First-principles data

compound	symmetry	case	method	remark	result
ReMoO6	P4/nmm	Nb substituting for Re, 1 in 4	PBE	doubtful	ΔE_sub -2.8 eV
body-centered tetragonal In	-	(001)-oriented surface, film thickness 13.6 Å	PBE+D3(BJ)+SOC	-	DOS near EF (about ±0.2 eV) 0.424 states/eV per atom
CdPb	P-6m2, hexagonal	-	PET-OMat-S (machine-learned potential)	-	E_f 0.1 eV/atom
AlBN2	Cm, monoclinic	neutral B monovacancy (V_B), 32 atoms per supercell, pure elements as reference	LDA	doubtful: it includes the strain energy of another functional's geometry	E_form 8.2 eV
ordered Ga0.75Al0.25As	P3m1, trigonal	(11-20)-oriented surface, film thickness 4.0 Å	PBEsol	-	electron affinity (EA) 3.8 eV
CuAu-I Al0.5Ga0.5As	-	-	PBEsol+D3(BJ)	-	atomic volume 23 Å³/atom
B11 ZrAg	-	(100)-oriented surface, film thickness 3.4 Å	PET-OMat-S (machine-learned potential)	-	E_surf 1.5 J/m²
WC-type VC	-	(11-20)-oriented surface, film thickness 5.6 Å	PBEsol	-	electron spin polarization in an energy window around EF 1.24 %; max. atomic spin moment ms 0.097 μB